Simulation summary

crystal, space group, method, result
monoclinic Na₃NdTm₂Te₆ (sodium neodymium thulium telluride), C2/m, r2SCAN+rVV10, a-axis hole effective mass 0.38 m_e; mh* (∥ b) 0.38 m_e; mh* (⊥ ab plane) 2.4 m_e
monoclinic K4 P2 S6, P2₁/c, r2SCAN+rVV10, effective hole mass along the crystallographic c axis 2.7 m_e; mh* (∥ b) 8.4 m_e; a-axis hole effective mass 26 m_e